Computed values

Ru₃Ta (C2/m); r2SCAN+SOC; density of states within about 0.4 eV of the Fermi level 0.992 states/eV per atom
AlCoNb (I4mm); LDA (VWN); density of states within about 0.4 eV of the Fermi level 0.946 states/eV per atom; largest spin moment on one atom 0.000 μB
damiaoite (In₂Pt); N12; density of states within about 0.4 eV of the Fermi level 0.417 states/eV per atom
La9AlSn2 (P4/mmm), neutral Al-on-La antisite (site 1 of 4), 24-atom cell; HSE06 hybrid DFT; density of states within about 0.4 eV of the Fermi level 0.910 states/eV per atom
L12 Ni₃Mn (Pm3̄m), substitutional Sn on the Mn site, 12.5% Sn; OFR2; density of states within about 0.4 eV of the Fermi level 0.891 states/eV per atom; spin polarisation near the Fermi level -4.44 %; net spin moment of the cell 37.16 μB; largest spin moment on one atom 3.464 μB
In₄Ag₁₅Au (P4/mmm); DFT (PBEsol); density of states within about 0.4 eV of the Fermi level 0.296 states/eV per atom
RuPdF₆ (R3̄), substitutional Fe on the Ru site, 1 in 4; DFT-LDA; density of states within about 0.4 eV of the Fermi level 0.634 states/eV per atom; spin polarisation near the Fermi level -24.80 %; net spin moment of the cell 5.083 μB; largest spin moment on one atom 3.723 μB
TaS₂ (P4₂/mnm); HSE06 hybrid DFT; density of states within about 0.4 eV of the Fermi level 0.379 states/eV per atom
Al₃Ir₂ (P3̄m1), neutral interstitial Al, 45-atom cell; optB88-vdW; density of states within about 0.4 eV of the Fermi level 0.462 states/eV per atom
ordered W₀.₅Mo₀.₅Pt (Pm); HSE06 hybrid DFT; density of states within about 0.4 eV of the Fermi level 0.553 states/eV per atom
Pd₁₂Ca (P6/mmm); DFT (PBEsol); density of states within about 0.4 eV of the Fermi level 1.392 states/eV per atom; shear modulus (Hill average) 44.50 GPa; Young's modulus (Hill average) 122.4 GPa; elastic constant C11 228.9 GPa; elastic constant C12 137.1 GPa; elastic constant C13 120.3 GPa
Ag₄LaMg₅ (P4/mmm), neutral Ag vacancy (site 2 of 2), 40-atom cell; r2SCAN meta-GGA; density of states within about 0.4 eV of the Fermi level 0.439 states/eV per atom
Sc₂NO (R3̄m), substitutional W on the Sc site, 1 in 26; DFT (PBEsol); density of states within about 0.4 eV of the Fermi level 0.259 states/eV per atom
Zr3SeTe5 (P3m1), neutral H interstitial, 36-atom cell; r2SCAN+D3(BJ); density of states within about 0.4 eV of the Fermi level 0.241 states/eV per atom
V3WAl2C2 (P3m1); N12; density of states within about 0.4 eV of the Fermi level 0.600 states/eV per atom
ScSb (P63/mmc), neutral Sb interstitial, 32-atom cell; HSE03; density of states within about 0.4 eV of the Fermi level 0.232 states/eV per atom
W3Mo3Pt2 (P4mm); TASK; density of states within about 0.4 eV of the Fermi level 0.722 states/eV per atom
RhCoZnGa (F-43m); AM05; density of states within about 0.4 eV of the Fermi level 0.639 states/eV per atom
PtRhSr₂N (P4/mmm), substitutional O on the N site, 25% O; DFT (PBEsol); density of states within about 0.4 eV of the Fermi level 0.369 states/eV per atom
Zr₄Al₄TeSe₃ (I4mm); r2SCAN meta-GGA; density of states within about 0.4 eV of the Fermi level 0.657 states/eV per atom; energy of mixing from AlZrTe and AlZrSe in the P4/nmm structure 12.38 meV/atom
C15 Fe₂Yb, substitutional Zn on the Fe site, 1 in 16; DFT-LDA; density of states within about 0.4 eV of the Fermi level 3.169 states/eV per atom; spin polarisation near the Fermi level -27.74 %; net spin moment of the cell 20.42 μB; largest spin moment on one atom 1.483 μB
InSc₂Mg (P4/mmm), substitutional Zn on the In site, 1 in 8; DFT-LDA; density of states within about 0.4 eV of the Fermi level 0.933 states/eV per atom
Sn₂MnSbO₈ (Cmmm), substitutional Bi on the Sn site, 1 in 4; PBEsol+U; density of states within about 0.4 eV of the Fermi level 0.111 states/eV per atom; spin polarisation near the Fermi level 34.73 %; net spin moment of the cell 7.388 μB; largest spin moment on one atom 3.893 μB
Y₄CSeS₂ (P2/m), substitutional P on the Se site, 16.7% P; DFT (PBEsol); density of states within about 0.4 eV of the Fermi level 0.273 states/eV per atom